DFT results

| Crystal | Case | Functional | Remark | Log10 of the net rate per site in s⁻¹, ignoring competing reactions (150 °C) | Log10 of the net rate per site in s⁻¹, ignoring competing reactions (250 °C) | Log10 of the net rate per site in s⁻¹, ignoring competing reactions (350 °C) | Log10 of the net rate per site in s⁻¹, ignoring competing reactions (450 °C) |
|---|---|---|---|---|---|---|---|
| amorphous SiO2 with 4.1 OH per 100 Å² of surface | reaction AlMe3 → AlC2H6* + CH3* (AlMe3 = trimethylaluminium), lateral cell area 1.45 nm², under 10 Pa of gas | transition-state theory on ωB97M-V//r²SCAN+rVV10 | r2SCAN+rVV10 missed its lab check on sticking probabilities; one patch of a glass that a learned potential made; the slab has a lower form; with estimated vibrations | -19.9 | -16.3 | -13.9 | -12.1 |